First-principles data

With r²SCAN, we obtain for PdPtB (Pmn21) (1 + 1 superlattice) a DOS near EF (about ±0.4 eV) of 0.248 states/eV per atom, a G_VRH of 49.59 GPa, an isotropic Young's modulus in the Voigt–Reuss–Hill (VRH) scheme of 137.6 GPa, a VRH Poisson's ratio of 0.388, a longitudinal wave speed cL in a polycrystal of 4.501 km/s and a transverse sound velocity vt of the polycrystalline aggregate of 1.927 km/s. Calculations on SnPbTe2 (P-6m2) (2 + 2 superlattice) with DFT-LDA yield a theoretical bandgap energy of 0.00 eV.